| Crystal | System | Functional | Remark | Infrared intensity (per cell, field normal to the surface) [km/mol] |
|---|---|---|---|---|
| α-cristobalite SiO2(101) surface with 4.9 single silanol groups per nm² | band of the torsion of OH2 bonded to La (mixed with the rock of OH2 bonded to La; one mode per cell) at the reacting site after the step La-O-H* + Hf(NMe2)4 → La-O-Hf(NMe2)3* + HNMe2 (earlier: LaCp3 binds at O-H and loses Cp as CpH, then H2O replaces the grafted group's Cp with OH, releasing CpH (twice)), supercell cross-section 1.6 nm² | rev-vdW-DF2 | not checked against measurements; other bonds also changed, which the equation doesn't show; the product may have lower forms | 47 |
| a-InGaZnO4 terminated by OH at an areal density of 6.9 nm⁻² | band of the Zn-O stretch of O bonded to Al and two Zn (2 modes per cell) at the reacting site after the step O-H* + O-AlCl2* → (O)2AlCl* + HCl (earlier: AlCl3 monomer binds at O-H and loses Cl as HCl), supercell cross-section 1.2 nm² | r2SCAN+rVV10 | not checked against measurements; one small patch, and a learned potential made the glass; other bonds also changed, which the equation doesn't show; the product may have lower forms | 29 |